DFT results

compound & space group & system & functional & remark & ionization potential [eV] & lab value \\
\hline
barium phosphide & I4̄2d, #122 & (110) slab, top layer half a layer of P, then Ba, from the bulk band edges & r²SCAN+rVV10 & - & 3.1 & - \\
AgHg2AlTe4 & I-42m & (110) surface, ending in Te over 2 Hg, from the bulk band edges & r²SCAN+rVV10 & - & 5.3 & - \\
Ag₂HgGeTe₃S & Cm, #8 & (010) slab, top layer Te, then Ag, from the bulk band edges & r²SCAN+rVV10 & - & 5.5 & - \\
lutetium pyrosilicate & P4₃2₁2, #96 & (100) slab, top layer O (out of LuSiO₂), then half a layer of O, half a layer of O and LuSiO, from the bulk band edges & r²SCAN & - & 8.5 & - \\
ordered CuGaTe₀.₅Se₁.₅ & C2, #5 & (110) slab, top layer Te, then Ga, from the bulk band edges & r²SCAN & - & 4.9 & - \\
aluminum selenate & R3̄, #148 & (011̄2) slab, top layer half a layer of O, then half a layer of O and O, from the bulk band edges & HSE & - & 10.5 & - \\
YScO3 & R-3 & (0001) surface, ending in Y over 3 O, from the bulk band edges & r²SCAN & - & 3.9 & - \\
Ho₃PON₄ & I4/mcm, #140 & (100) slab, top layer Ho, then 2 N, from the bulk band edges & r²SCAN & The ionisation energy lies outside the usual range, so it may be wrong; 4f levels left out & 1.4 & - \\
BaMgCoF₆ & C2/c, #15 & (111) slab, top layer F, then Ba, from the bulk band edges & r²SCAN+U & - & 5.7 & - \\
Ag3PO4 & C2/c & (001) surface, ending in half a plane of Ag over Ag and O, from the bulk band edges & r²SCAN & - & 5.4 & - \\
NiGa2SnO6 & R3 & (11-20) surface, ending in O over O and O, from the bulk band edges & r²SCAN+U & - & 8.2 & - \\
Ba₂CaMoO₆ & Fm3̄m, #225 & (100) slab, top layer O, then 2 Ba, from the bulk band edges & HSE & - & 5.4 & - \\
C₁₀H₁₂FeN₆O₂PdS₄ & P1̄, #2 & (110) slab, top layer H, then half a layer of H, C, H, HO, S and C, from the bulk band edges & r²SCAN+rVV10 & - & 4.4 & - \\
galena (lead sulphide) & - & (210) slab, top layer PbS, then PbS, from the bulk band edges & r²SCAN+rVV10 & - & 4.4 & PbS (Fm-3m): ionisation energy 5 eV (photoemission threshold) \\
CaTa2O6 & Pnma & (100) surface, ending in 2 O over Ca, from the bulk band edges & HSE & - & 8.4 & - \\
ordered InAs₀.₅P₀.₅ & I4̄2d, #122 & (001) slab, top layer half a layer of In, then AsP, from the bulk band edges & r²SCAN+rVV10 & - & 4.8 & - \\